Computed values

| Crystal | Method | Remark | Minimum bond length from adsorbed-species oxygen to surface platinum [Å] | Minimum bond length from adsorbed-species carbon to surface platinum [Å] | Minimum bond length from adsorbed-species silicon to surface platinum [Å] | Largest C-C bond length inside the adsorbate [Å] | Longest C-O bond length in the adsorbate [Å] | Intramolecular O–Si bond length of the adsorbed species [Å] |
|---|---|---|---|---|---|---|---|---|
| adsorbed SiOC(CH$_3$)(CHC(CH$_3$)(O)) on Pt(111) | rev-vdW-DF2 | some starts fell apart, so it may be short-lived | 2.19 | 2.12 | 2.26 | 1.52 | 1.46 | 1.66 |